DFT results

Task: estimate the HSE06 hybrid DFT result for the N–H complex (N_O–H_i) in wurtzite ZnO (remark: N_O–H_i(+4) may not be converged; the host may rearrange around N_O(+3)).
Answer: pair binding energy (energy released on pairing) for N_O^{•••} + H_i^{•} → (N_O–H_i)^{••••} -1.03 eV

Task: estimate the HSE06 hybrid DFT result for Mg on Ga's site next to Mn on Ga's site in wurtzite GaN (space group P63mc).
Answer: pair binding energy (energy released on pairing) for Mg_Ga′ + Mn_Ga^{••} → (Mg_Ga–Mn_Ga)^{•} 1.05 eV, pair binding energy (energy released on pairing) for Mg_Ga′ + Mn_Ga^{•} → (Mg_Ga–Mn_Ga)^{×} 0.64 eV, pair binding energy (energy released on pairing) for Mg_Ga′ + Mn_Ga^{×} → (Mg_Ga–Mn_Ga)′ 0.18 eV and pair binding energy (energy released on pairing) for Mg_Ga′ + Mn_Ga′ → (Mg_Ga–Mn_Ga)′′ -0.49 eV

Q: What does HSE06 hybrid DFT give for Hf on Ge's site next to P on Ge's site in α-quartz GeO2 (space group P3121)?
A: The pair binding energy (energy released on pairing) for Hf_Ge^{×} + P_Ge^{•} → (Hf_Ge–P_Ge)^{•} is 0.36 eV.

Task: estimate the HSE06 hybrid DFT result for the Mg–Li complex (Mg_Si–Li_i) in quartz (SiO2) (space group P3_221).
Answer: pair binding energy (energy released on pairing) for Mg_Si′ + Li_i^{•} → (Mg_Si–Li_i)^{×} 1.72 eV and pair binding energy (energy released on pairing) for Mg_Si′′ + Li_i^{•} → (Mg_Si–Li_i)′ 2.75 eV

Q: What does HSE06 hybrid DFT give for Ta on Hf's site next to a vacancy of Hf in HfZrO4 (space group Pc) (an ordered alloy) (remark: the host may rearrange around Ta_Hf–v_Hf(+1); v_Hf(0) can rearrange into a lower defect; the host may rearrange around v_Hf(0); v_Hf can rearrange into a lower defect)?
A: The pair binding energy (energy released on pairing) for Fermi level at the host's own trapped hole's level is 0.33 eV.

Q: What does HSE06 hybrid DFT give for the As–vacancy complex (As_Si–V_Si) in 4H-SiC (remark: As_Si–v_Si can rearrange into a lower defect; v_Si(-4) may not be converged; v_Si can rearrange into a lower defect)?
A: The pair binding energy (energy released on pairing) for As_Si^{•} + V_Si′′′′ → (As_Si–V_Si)′′′ is 1.84 eV.

Q: What does HSE06 hybrid DFT give for the Si–Ti complex (Si_Hf–Ti_Hf) in orthorhombic HfO2 (space group Pca2_1) (remark: the host may rearrange around Si_Hf–Ti_Hf(+2); the host may rearrange around Ti_Hf(+2))?
A: The pair binding energy (energy released on pairing) for Fermi level at the host's own trapped hole's level is 0.35 eV.

Q: What does HSE06 hybrid DFT give for Sn on Si's site next to interstitial C in diamond cubic Si (space group Fd-3m)?
A: The pair binding energy (energy released on pairing) for E_F at the VBM is 0.41 eV, the pair binding energy (energy released on pairing) for E_F at midgap is 0.41 eV, the pair binding energy (energy released on pairing) for E_F at the CBM is 0.36 eV and the pair binding energy (energy released on pairing) for neutral pair from neutral constituents is 0.41 eV.

Task: estimate the HSE06 hybrid DFT result for Ga on Cd's site next to a vacancy of Te in zinc-blende CdTe (space group F-43m).
Answer: pair binding energy (energy released on pairing) for Ga_Cd^{•} + V_Te^{••} → (Ga_Cd–V_Te)^{•••} -0.84 eV, pair binding energy (energy released on pairing) for Ga_Cd^{•} + V_Te^{×} → (Ga_Cd–V_Te)^{•} 0.52 eV and pair binding energy (energy released on pairing) for Ga_Cd^{•} + V_Te^{×} + 2 e⁻ → (Ga_Cd–V_Te)′ 0.72 eV

Task: estimate the r2SCAN meta-GGA result for the vacancy–vacancy complex (V_N–V_Si) in sinoite (Si2N2O) (remark: v_N–v_Si(-1) can rearrange into a lower defect; v_N–v_Si can rearrange into a lower defect; v_N can rearrange into a lower defect; the host may rearrange around v_Si(-2); v_Si can rearrange into a lower defect).
Answer: pair binding energy (energy released on pairing) for V_N^{•} + V_Si′′ → (V_N–V_Si)′ 5.06 eV

Q: What does HSE06 hybrid DFT give for Si on Al's site next to interstitial H in theta-Al2O3 (space group C2/m)?
A: The pair binding energy (energy released on pairing) for E_F at the VBM is -0.44 eV, the pair binding energy (energy released on pairing) for E_F at midgap is -0.44 eV, the pair binding energy (energy released on pairing) for E_F at the CBM is 0.27 eV and the pair binding energy (energy released on pairing) for neutral pair from neutral constituents is 4.01 eV.

Task: estimate the HSE06 hybrid DFT result for the Cl–H complex (Cl_S–H_i) in sphalerite (ZnS).
Answer: pair binding energy (energy released on pairing) for Cl_S^{•} + H_i′ → (Cl_S–H_i)^{×} 0.96 eV

Q: What does r2SCAN meta-GGA give for the C–Y complex (C_O–Y_Zr) in monoclinic ZrO2?
A: The pair binding energy (energy released on pairing) for C_O^{•••} + Y_Zr′ → (C_O–Y_Zr)^{••} is 0.87 eV, the pair binding energy (energy released on pairing) for C_O^{•} + Y_Zr′ → (C_O–Y_Zr)^{×} is 0.37 eV, the pair binding energy (energy released on pairing) for C_O^{×} + Y_Zr′ → (C_O–Y_Zr)′ is 0.16 eV and the pair binding energy (energy released on pairing) for C_O′′ + Y_Zr′ → (C_O–Y_Zr)′′′ is -0.78 eV.

Task: estimate the PBE0 result for the Ge–vacancy complex (Ge_La–V_La) in A-type La2O3 (remark: Ge_La–v_La can rearrange into a lower defect).
Answer: pair binding energy (energy released on pairing) for Ge_La^{•} + V_La′′′ → (Ge_La–V_La)′′ 0.80 eV

Q: What does r2SCAN meta-GGA give for the Cd–vacancy complex (Cd_Ga–V_P) in cubic GaP (remark: v_P can rearrange into a lower defect)?
A: The pair binding energy (energy released on pairing) for Cd_Ga′ + V_P^{•••} → (Cd_Ga–V_P)^{••} is 1.53 eV, the pair binding energy (energy released on pairing) for Cd_Ga′ + V_P^{•} → (Cd_Ga–V_P)^{×} is 1.33 eV, the pair binding energy (energy released on pairing) for Cd_Ga′ + V_P^{×} → (Cd_Ga–V_P)′ is 1.10 eV and the pair binding energy (energy released on pairing) for Cd_Ga′ + V_P′ → (Cd_Ga–V_P)′′ is 0.46 eV.

Task: estimate the PBE0 result for the Sn–vacancy complex (Sn_Ga–V_Ga) in monoclinic InGaZnO4 (space group P2/m) (ordered alloy phase) (remark: the host may rearrange around Sn_Ga–v_Ga(+1); the host may rearrange around v_Ga(0); v_Ga can rearrange into a lower defect).
Answer: pair binding energy (energy released on pairing) for Sn_Ga^{•} + V_Ga^{×} → (Sn_Ga–V_Ga)^{•} 0.38 eV

Task: estimate the HSE06 hybrid DFT result for the F–vacancy complex (F_O–V_O) in zircon-type HfSiO4.
Answer: pair binding energy (energy released on pairing) for F_O^{•} + V_O^{••} → (F_O–V_O)^{•••} 0.27 eV and pair binding energy (energy released on pairing) for F_O^{•} + V_O^{×} → (F_O–V_O)^{•} 0.48 eV

Q: What does HSE06 hybrid DFT give for Te on As's site next to interstitial H in CuAu-I ordered InGaAs2 (space group P-4m2) (an ordered alloy) (remark: the host may rearrange around Te_As–H_i(0))?
A: The pair binding energy (energy released on pairing) for Te_As^{•} + H_i^{•} + 2 e⁻ → (Te_As–H_i)^{×} is 0.29 eV.

Q: What does PBE0 give for the Mg–Zr complex (Mg_Al–Zr_Al) in wurtzite AlN?
A: The pair binding energy (energy released on pairing) for Mg_Al^{×} + Zr_Al^{•} → (Mg_Al–Zr_Al)^{•} is 0.18 eV, the pair binding energy (energy released on pairing) for Mg_Al′ + Zr_Al^{•} → (Mg_Al–Zr_Al)^{×} is 0.62 eV and the pair binding energy (energy released on pairing) for Mg_Al′ + Zr_Al^{×} → (Mg_Al–Zr_Al)′ is 0.16 eV.

Q: What does HSE06 hybrid DFT give for the Ga–Sn complex (Ga_As–Sn_Ga) in zinc-blende GaAs (space group F-43m) (remark: Ga_As–Sn_Ga(-1) can rearrange into a lower defect)?
A: The pair binding energy (energy released on pairing) for E_F at midgap is 1.07 eV and the pair binding energy (energy released on pairing) for E_F at the CBM is 1.11 eV.

Task: estimate the r2SCAN meta-GGA result for the Mg–Si complex (Mg_In–Si_In) in bixbyite In2O3 (space group Ia-3).
Answer: pair binding energy (energy released on pairing) for Mg_In^{×} + Si_In^{•} → (Mg_In–Si_In)^{•} 0.45 eV and pair binding energy (energy released on pairing) for Mg_In′ + Si_In^{•} → (Mg_In–Si_In)^{×} 0.40 eV